Computed values

* indium diffusion in the Ir lattice: GGA-PBEsol (remark: the same calculation in r2SCAN missed its lab check) energy of the substitutional In above the most stable state of In there 0.00 eV, energy of the pair of substitutional In and a vacancy on Ir sites above the most stable state of In there 1.52 eV